formula & space group & case & theory & remark & result \\
\hline
AlCoPtTi & No. 160 & neutral Pt on the Co site, 32-atom supercell, elemental reference states & r²SCAN-L & doubtful: it includes the strain energy of another functional's geometry & formation energy -0.02 eV \\
VIn15 & Immm & close pair & DFT (r2SCAN) & doubtful: the reference from which the result counts may be unsound & energy of the pair relative to the two isolated defects -0.284 eV \\
Co$_2$MoNi(100) surface & No. 119 & film 5.3 angstroms in thickness & DFT (r2SCAN) & - & density of states N(E) averaged over approximately E$_F$ ± 0.2 eV 0.823 states/eV per atom; spin polarization near E$_F$ -10.14 %; maximum spin magnetic moment on a single atom 1.974 Bohr magnetons \\
AuIr$_2$Si$_2$(101) surface & No. 139 & film 6.9 angstroms in thickness & DFT (r2SCAN) & - & density of states N(E) averaged over approximately E$_F$ ± 0.2 eV 0.379 states/eV per atom \\